1. Mg<sub>2</sub>SiGeAs<sub>4</sub> (I-4, #82): r2SCAN+rVV10 formation energy from the elements -0.4 eV/atom
2. MoPt2, (001) film, about 12 Å thick: LDA density of electronic states g(E) within roughly 0.2 eV on either side of the Fermi level 0.849 states/eV per atom
3. chalcopyrite AgInSe2 (I-42d), (110) surface, 8.8 Å film: PBEsol calculated energy gap 1.2 eV [experiment: bulk AgInSe2 (chalcopyrite, I-42d): band gap 1.24 eV]
4. Ba3SrBi2 (Immm): PBE a 5.303 Å, b-axis length 5.342 Å, unit-cell parameter c 18.96 Å, ρ 5.673 g/cc, mean distance to the closest neighbouring atom 3.614 Å, shortest nearest-neighbor distance 3.589 Å
5. Zr<sub>3</sub>SeS<sub>5</sub>, two-dimensional crystal: PET-OMAD-S (machine-learned potential) (remark: doubtful: the cell and its end members may not have kept one structure) enthalpy of mixing from the two-dimensional end members ZrSe<sub>2</sub> and ZrS<sub>2</sub> of the same structure type -0.750 meV/atom
6. TiW (Cmmm, #65), (010) facet, film thickness 6.8 Å: PET-MAD-S 1.6 (machine-learned potential) surface energy γ 2.7 J m⁻²
7. diamond-cubic Ge (Fd-3m, #227), (001) facet, H-terminated 7.1 Å slab: PBEsol IP 4.9 eV
8. Cd2AsCl (P3m1): PET-MAD-S 1.6 (machine-learned potential) V/N 29 Å³ per atom
9. fcc Ag, (001) facet, film thickness 8.3 Å: SCC-DFTB (tight binding) density of electronic states g(E) within roughly 0.2 eV on either side of the Fermi level 0.280 states/eV per atom
10. ZB GaAs, (110) facet, film thickness 8.0 Å: WC (remark: doubtful: it includes the strain energy of another functional's geometry) surface energy γ 0.7 J m⁻² [experiment: surface energy 0.76 J/m² (single crystal, (110) face, double cantilever beam)]
11. LiAg<sub>3</sub> (P6<sub>3</sub>/mmc, #194), biaxially strained by +3% in the (0001) plane: PBEsol a 5.802 Å, unit-cell parameter c 4.539 Å
12. ZnSiN<sub>2</sub> (R3m, #160), copper-for-zinc substitution, 1 of 7 replaced: PBE0 calculated maximum gap around the Fermi energy 1.131 eV, calculated occupied-unoccupied gap 0.000 eV, total magnetic moment per cell 0.999 Bohr magnetons, maximum local spin moment 0.371 Bohr magnetons